First-principles data

- anatase TiO2 with 3 Ti replaced by Hf in a supercell of 8 formula units, single quasirandom supercell with P2 symmetry at zero stress, a ≤ b along the ideal anatase axes: PBEsol on r2SCAN+rVV10 geometries (remark: this method missed its lab check) electronic dielectric constant along a 5.75, bb component of the electronic dielectric tensor 5.75, ε∞ along c 5.29
- rutile TiO2 with 1 Mg for Ti and 1 interstitial Mg in 8 formula units, lowest arrangement found, stress-free, space group P1, the ideal rutile cell's axes a ≤ b: PBEsol on r2SCAN+rVV10 geometries (remark: this method missed its lab check) electronic dielectric constant along a 5.32, bb component of the electronic dielectric tensor 5.21, ε∞ along c 6.27
- rutile TiO2 supercell (8 formula units) containing 1 oxygen vacancy and 2 Al substituting for Ti, lowest-energy arrangement considered, -1% biaxial epitaxial strain, (110) film, space group Cm, No. 8, ideal rutile axes ordered a ≤ b: DFT-PBEsol (remark: the same calculation in PBEsol on the r2SCAN+rVV10 structure missed its lab check) electronic dielectric constant along a 5.43, bb component of the electronic dielectric tensor 5.43, ε∞ along c 6.37
- rutile TiO2 with 1 Al for Ti and 1 interstitial H in 8 formula units, lowest arrangement found, (110) film clamped to the lattice of SnO2, space group P1, the ideal rutile cell's axes a ≤ b: DFT (LDA) (remark: the same calculation in PBEsol on the r2SCAN+rVV10 structure missed its lab check) electronic dielectric constant along a 6.22, bb component of the electronic dielectric tensor 6.04, ε∞ along c 6.46
- perovskite SrTiO3 with 2 substitutional Y_Ti and 1 V_O in 4 formula units, lowest-energy ordering sampled, stress-free Pm structure, pseudocubic axes labeled so that a ≤ b ≤ c: DFT (LDA) (remark: the same calculation in PBEsol on the r2SCAN+rVV10 structure missed its lab check) electronic dielectric constant along a 4.49, bb component of the electronic dielectric tensor 4.58, ε∞ along c 4.20
- CdTiO3 perovskite, stress-free, space group Pna21, pseudocubic axes a ≤ b ≤ c: DFT (LDA) (remark: the same calculation in PBEsol on the r2SCAN+rVV10 structure missed its lab check) electronic dielectric constant along a 7.27, bb component of the electronic dielectric tensor 7.27, ε∞ along c 7.04
- anatase TiO2 with 2 Y for Ti and 1 O vacancy in 12 formula units, lowest arrangement found, stress-free, space group P1, the ideal anatase cell's axes a ≤ b: PBEsol on r2SCAN+rVV10 geometries (remark: this method missed its lab check) electronic dielectric constant along a 5.84, bb component of the electronic dielectric tensor 5.33, ε∞ along c 5.36
- anatase modification of TiO2, (001) film strained 50% of the way to the lattice of LaNiO3, space group I41/amd, the ideal anatase cell's axes a ≤ b: DFT (LDA) (remark: the same calculation in PBEsol on the r2SCAN+rVV10 structure missed its lab check) electronic dielectric constant along a 6.91, bb component of the electronic dielectric tensor 6.91, ε∞ along c 6.30